Simulation summary

CdZnTe2 (I-42d) | an optimally tuned hybrid with spin-orbit coupling | calculated band gap 1.98 eV